First-principles data

Hf4CoPd (P4/mmm) was studied in GGA-PBEsol, where its mean atomic volume equals 18 Å³/atom.

ZrCo3Al2 (No. 123) was studied in mBEEF (remark: doubtful: it includes the strain energy of another functional's geometry), where its formation energy from the elements equals -0.5 eV atom⁻¹.

Nb5Cr (No. 123) was studied in GGA-PBEsol, where its bulk modulus B equals 190 GPa.

Within rev-vdW-DF2, Hf4GeC2S (P-6m2) is found to have a theoretical bandgap energy of 0.0 eV.

Within GGA-PBEsol, AuGaTe2 (No. 122) (+2.4% [110] uniaxial strain) (remark: without LO-TO splitting) is found to have a maximum zone-center phonon frequency (no LO-TO splitting) of 195 1/cm.

Within r²SCAN, Cu3SbS4 (No. 215) is found to have a lowest optical phonon frequency at Γ (imaginary shown as negative) of 75.35 1/cm.

Within DFT-LDA, WRuNi2 (P4/mmm) is found to have a DOS within ~0.2 eV of EF of 0.689 states/eV per atom and an energy difference ΔE with respect to the I-4m2 phase of 7.29 meV atom⁻¹.

Within HSE, Hf4ZnSnO2 (No. 187) is found to have a theoretical bandgap energy of 0.0 eV.